Calculated properties

crystal, symmetry, theory, remark, relative energy vs. R3m ordering [meV per atom]
lithium gallium selenide (LiGaSe2), #46, r2SCAN, doubtful: it includes the strain energy of another functional's geometry, -40.08